DFT results

According to HSE06, the (100) facet of CuGaAl (P4/nmm) (thickness t = 22.4 Å) has a work function of 4.49 eV.

According to r²SCAN+SOC, Pt substituting for Al in Ta3AlC2 (P63/mmc) (1 in 8) (remark: doubtful: it includes the strain energy of another functional's geometry) has an energy of substitution of 0.47 eV.